First-principles data

r²SCAN gives the Y-Ta-Ir compound YTaIr (Imma, orthorhombic) a reflectance (450 nm) of 53 %, a reflectance (550 nm) of 54 %, a reflectance (633 nm) of 54 % and a reflectance (650 nm) of 55 %.

r²SCAN gives the Ca-In compound CaIn4 (Imma, orthorhombic) (remark: metallic, and in good metals electrons carry most of the heat) a bulk over shear modulus of 4.49, a longitudinal sound speed of 2.93 km/s, a transverse sound speed of 1.22 km/s, a mean sound speed of 1.37 km/s, a Debye temperature of 138 K and a minimum lattice thermal conductivity of 0.34 W/(m K).